Calculated properties

| compound | space group | system | theory | remark | result |
|---|---|---|---|---|---|
| ordered Ba<sub>0.75</sub>Ca<sub>0.25</sub>Te | P4/mmm | - | PET-OMAD-S+D3(BJ) (machine-learned potential) | - | cell volume per atom 37.7 A^3/atom |
| TiSi | Cmcm | - | r²SCAN | without LO-TO splitting | highest phonon wavenumber at q = 0 (without LO–TO splitting) 461 1/cm |
| NbNiCuIn | F-43m | - | rSCAN | - | E<sub>form</sub> -0.09 eV/atom |
| Mg2Sc2MoWO8 | C2/m | +0.75% uniaxial strain along [010] | PBEsol | not the ground state | total magnetic moment per atom 0.00 μB per atom |